According to r2SCAN+rVV10, a Se vacancy with added F near the interface of amorphous HfO2 on monolayer WSe2 (1.6 Å into the monolayer WSe2 from interface 1) (remark: one site in one model; shallow levels aren't counted; includes a wider rearrangement of the stack; its depth differs with its charge) has a stable defect charge at EF = EV of 1L-WSe2 of 1 e and an equilibrium charge state (EF at the 1L-WSe2 CBM) of -1 e.